crystal	symmetry	system	theory	remark	result
(101)-oriented tetragonal AlNi2Ti2 surface	P4/mbm	9.6 Å film	HSEsol	doubtful: it includes the strain energy of another functional's geometry	surface energy per unit area 2.40 J/m^2
(001)-oriented tetragonal Zn2La3 surface	I4/mmm	9.5 Å film	r2SCAN	-	mean distance to the closest neighbouring atom 3.161 angstrom; film thickness (nucleus to nucleus) 6.902 angstrom; shortest interatomic contact 3.129 angstrom
PdAu2In	I-4m2	(100) surface, 10.3 Å film	r2SCAN	doubtful	electronic DOS in a window of about ±0.2 eV centered on the Fermi energy 0.434 states/eV per atom
(001)-oriented tetragonal Cu4Y surface	I4/mmm	6.7 Å film	LDA	-	calculated E_g 0.00 eV